third transition state for Ga–Sb bond cleavage in Ga(OH)₂(H₂O)-SbH₂ (GaSb cluster model) by HBr in water, 3 further explicit waters, etchant at 1 mol/L, its parts already together, a path on which the metal first binds the new group; at this point: Ga-Sb breaks
functional: B3LYP-D4/C-PCM
Ga-Sb distance (bond to the leaving group): 3.007 Å
magnitude of the imaginary frequency: 66 cm-1